## cubic tungsten phosphide (Fm-3m)
MS1 results
formation energy: 0.61 eV/atom

## cubic PbCaK2Br6 (Fm-3m)
MACE-MPA-0 (machine-learned potential) results
formation energy: -1.69 eV/atom

## orthorhombic IrY4S3 (Cmmm)
DFT-PBEsol results
formation energy: -1.74 eV/atom

## orthorhombic PdLaSi2 (Cmcm)
DFT-r2SCAN results
formation energy: -0.90 eV/atom

## rhombohedral Ni4Co3 (R3)
DFT-PBEsol results
formation energy: 0.00 eV/atom

## rhombohedral GeSnSTe (R3m)
SevenNet-l3i5 (machine-learned potential) results
formation energy: -0.25 eV/atom

## rhombohedral Bi6NbO12 (R-3)
DFT-r2SCAN results
formation energy: -1.58 eV/atom

## trigonal Ga4NP2Sb (P3m1)
PET-OMat-S (machine-learned potential) results
formation energy: -0.11 eV/atom